crystal  space group  system  theory  remark  result
isolated Rb⁰–Ba⁰ atom pair  -  vs. Ecm, classical scattering on the repulsive part of V(r), lowest state found  scalar-relativistic MP2  not checked against measurements; less sure, as one determinant describes the pair poorly  momentum-transfer cross section (at 3000 eV) 1.00 Å²
Ge replacing one Si atom in the outermost atomic layer of the Si-terminated (112) surface of tetragonal WSi2  -  -  RPBE on rescaled rev-vdW-DF2 geometries  the same calculation in rev-vdW-DF2 missed its lab check on pure metals  substitution energy (Ge taken from solid Ge, Si returned to solid Si) -0.21 eV; segregation energy (from the like site 4.4 Å deep, negative if this site is favored) -0.95 eV
Al(Me-amd)Cl2/RhAl(110) (Al/Rh termination)  -  Me-amd: N,N'-dimethylacetamidinate  optB88-vdW//rev-vdW-DF2  the same calculation in rev-vdW-DF2 missed its lab check  adsorption energy (negative if bound) -1.86 eV; formation energy (against Al(s), CH4(g), NH3(g), HCl(g) and H2(g)) -1.27 eV
(100) silicon substrate, originally bare with buckled dimers in a p(2×2) pattern, that has taken up 5.1 × 10¹⁴ HF/cm²  -  recoil ejection of F from the surface, outermost F atom with 1 F-Si bond to the surface, recoil along the outward surface normal, 1.18 nm² cell, 0 K  r2SCAN molecular dynamics  this method missed its lab check on differences between elements' cohesive energies  threshold recoil energy 7.66 eV; ratio of the threshold recoil energy to the frozen-atom removal energy 1.23
gas-phase dissociation AlMe2(NHMe) → AlMe2 + NHMe  -  -  B2GP-PLYP-D3(BJ)//ωB97X-D3(BJ)  not checked against measurements  bond dissociation energy at 0 K 4.33 eV
shorted PbZr0.5Ti0.5O3-based FeCAP (P4mm phase, (001) orientation) with Al(001) electrodes  -  17 cation planes thick, ending in (Zr,Ti)O2, ordered alloy, fcc Al strained to fit the film, abrupt single-domain model  TASK on r2SCAN+rVV10 geometries  the same calculation in HSE06 missed its lab check; carriers spilled into the film in r2SCAN+rVV10, so barriers and fields reflect a pinned band edge, not the interface  electron barrier (interface that the polarization points away from) -0.28 eV; electron barrier (interface that the polarization points toward) 0.87 eV; hole barrier (interface that the polarization points away from) 3.68 eV; hole barrier (interface that the polarization points toward) 2.53 eV
zinc-blende AlAs  F-43m  Ge incorporated on the Al sublattice  DD-RSH-CAM  a lower state may be missing; this method missed its lab check on levels  zero phonon line (hole capture at charge 0) 1.96 eV; relaxation energy (hole capture at charge 0) 0.23 eV; mean phonon energy (hole capture at charge 0) 35 meV; lower bound on the Huang Rhys factor (hole capture at charge 0) 6.6; classical barrier to nonradiative capture (hole capture at charge 0) 3.23 eV; emission peak if radiative (hole capture at charge 0) 1.73 eV
anatase TiO2  -  Cr incorporated on the Ti sublattice  r2SCAN with HSE06 band edges  less sure for a partly filled d or f shell; the host's gap is unsure; this method missed its lab check  transition level above valence band (+2/+1) 1.15 eV; transition level below conduction band (+2/+1) 2.48 eV; transition level above valence band (+1/0) 1.57 eV; transition level below conduction band (+1/0) 2.06 eV; transition level above valence band (0/-1) 2.10 eV; transition level below conduction band (0/-1) 1.53 eV
Ru(0001) with 4.0×10¹⁴ F/cm² on its terrace  -  etch step *RuOF2 + *F → RuOF3(g) (the Ru is an adatom, and takes F from the terrace), 1.01 nm² surface cell  r2SCAN+rVV10  other bonds change too  Bader charge of the reacting F atom at the transition state -0.63 e
α-PbO2-structured TiO2 with 2 Er replacing Ti and 1 vacant O site for every 8 formula units  -  most stable of the configurations tested, unstressed, P1 space group  r2SCAN+rVV10  not checked against measurements; the α-PbO2-type cell is probably only metastable; the α-PbO2-type cell is partly reconstructed; the α-PbO2-type cell's phonons weren't tested  mean bond length of Ti 1.927 Å; effective coordination number of Ti 5.2; mean bond length of Er 2.272 Å; effective coordination number of Er 6.8
Cu  Fm-3m  free-standing 0.62 nm thick (111) film, 3-atomic-layer-thick film  PBEsol on rescaled r2SCAN geometries  this method missed its lab check on elements' work functions  work function 4.88 eV
adsorbate-free monoclinic HfO2(-111) surface  -  ordered monolayer of the carboxylic acid C12H24O3 (R-COOH → RCOO* + H*, R = 11-hydroxyundecyl, H* on a surface anion), 2-molecule cell, 4.58 molecules/nm²  rev-vdW-DF2  -  number of gauche bonds in the tails 0 per cell; mean number of bonds to the surface 1.5 per molecule; mean bond length from the molecule's O to the surface's Hf 2.18 Å
antimony-doped Hf0.5Zr0.5O2, monoclinic P21/c polymorph, 12.5% cation-site substitution, 3.12% of O sites vacant as compensation  -  zero stress, one Hf14Zr14Sb4O62 special quasirandom structure (SQS)  DFT (PBEsol)  not checked against measurements  energy relative to the polar Pca21 phase -31.0 meV per formula unit
lone hydrogen adatom on monolayer WSe2  -  -  r2SCAN+rVV10  -  distance to the nearest Se atom (at the easiest hop's saddle) 1.76 Å; height above the clean surface's outermost atom (at the easiest hop's saddle) -0.30 Å; Bader charge (at the easiest hop's saddle) -0.07 e; magnitude of its Hirshfeld spin moment (at the easiest hop's saddle) 0.02 μB
glassy ZrO2  -  one H2O molecule, lowest-energy solute site in one amorphous cell, centred 2.12 Å from the nearest atom of the solute-free host, minimum solute–host separation r(H–O) = 1.31 Å  r2SCAN on r2SCAN+rVV10 geometries  not checked against measurements; a learned potential made the glass; bonds of the glass change; for the intact gas, which may also react with the glass  solution energy (from the free gas, negative if bound) -0.72 eV
gaseous CH2CCH2  -  -  PBE0-D3(BJ)  -  C-H distance 1.08 Å; C-C distance 1.30 Å
Ti-substituted Pca2₁ ZrO2, 12.5% of cation sites  -  fully relaxed, one Zr28Ti4O64 SQS, uniform switching through the tetragonal P4_2/nmc structure  DFT (PBEsol)  not checked against measurements  switching barrier 38.4 meV per formula unit; energy of the reversed state relative to the start, with the dopants left in place 3.0 meV per formula unit; spontaneous polarization (half the charge switched along c) 53.8 μC/cm²
amorphous SiO2 surface with an OH density of 4.1 nm⁻²  -  reaction O-H* + HfCp(NMe2)3 → O-Hf(C5H5)(NMe2)2* + HNMe2 (HfCp(NMe2)3 = (cyclopentadienyl)tris(dimethylamido)hafnium) at a full inhibitor layer of methanesulfonic acid (bound by MeSO3H + OH* → CH3SO3* + H2O; 3.4 per nm²), 1.45 nm² slab cell, gas phase at 10 Pa  transition-state theory on optB88-vdW//r2SCAN+rVV10  not checked against measurements; a spectator ligand has slipped on or left its metal; from a constrained structure, not a true saddle; one patch of a glass that a learned potential made; the slab has a lower form; with estimated vibrations  log10 of the net rate per site in s⁻¹, ignoring competing reactions (150 °C) -21.4; log10 of the net rate per site in s⁻¹, ignoring competing reactions (250 °C) -18.3; log10 of the net rate per site in s⁻¹, ignoring competing reactions (350 °C) -16.2
low-density amorphous InGaZnO4 (5.53 g/cm³)  -  metal with a share of the trapped electrons at an O vacancy (charge 0)  HSE06 ΔSCF on r2SCAN geometries  not checked against measurements; a learned potential made the glass; some sites may ionize in a larger cell; some sites include a lasting rearrangement of the glass  core-level Ga 2p binding-energy shift (relative to its element's mean in the defect-free film, mean over 22 sites where that is Ga) -0.52 eV; core-level Ga 2p binding-energy shift (relative to its element's mean in the defect-free film, lowest of 22 sites where that is Ga) -1.35 eV; core-level Ga 2p binding-energy shift (relative to its element's mean in the defect-free film, highest of 22 sites where that is Ga) 0.25 eV; scatter (1σ) of the core-level Ga 2p binding-energy shift (over 22 sites where that is Ga) 0.35 eV; core-level In 3d binding-energy shift (relative to its element's mean in the defect-free film, mean over 25 sites where that is In) -0.36 eV; core-level In 3d binding-energy shift (relative to its element's mean in the defect-free film, lowest of 25 sites where that is In) -1.56 eV
cyclo[CH2CH2CH2CHCH]* + * → cyclo[CH2CH2CHCHCH]* + H* on CoSi2(110) (Co/Si-terminated)  -  -  r2SCAN+rVV10//rev-vdW-DF2  the same calculation in rev-vdW-DF2 missed its lab check  activation barrier from the adsorbed reactant 0.77 eV; energy of the transition state relative to the gas-phase reactant -0.77 eV
surface reaction MoOCl4_ads → MoCl4_ads + O_ads on Mo(110) with 10.7 × 10¹⁴ cm⁻² of preadsorbed Si  -  surface cell area 1.12 nm²  rev-vdW-DF2  this method missed its lab check on clean surfaces' barriers  energy of the transition state relative to the gas-phase reactant -2.03 eV; energy of the transition state less that on the clean surface, both relative to the gas 3.88 eV
hexagonal La2O3  P-3m1  interstitial H next to interstitial H, charge -1, spin 1/2, about C2 symmetry, nucleus: La with 7 O at 2.35 to 2.87 Å and 1 H at 2.66 Å, 4.78 Å from the atom with the most spin, mean of 2 alike  DD-PBE0 on HSE06 geometries  this charge is never the stable one; the isotropic part lacks core polarization  isotropic ¹³⁹La hyperfine coupling a 21.7 MHz; axial ¹³⁹La hyperfine coupling b (A∥ = a + 2b) 3.23 MHz
gas-phase oxygen atom transfer reaction Co(CO)2(NO) + N2O → CoO(CO)2(NO) + N2  -  -  ωB97X-D3(BJ)  spin-contaminated; a species has a lower, rearranged form  Co-O distance (new bond in the first product) 1.67 Å; Co-O Mayer bond order (new bond in the first product) 1.61; Hirshfeld charge on the Co in the first product 0.15 e
Ti_Hf in free-standing monolayer 1T-HfS2  -  -  rev-vdW-DF2  not checked against measurements  formation energy when neutral (from hcp Ti and hcp Hf) 0.92 eV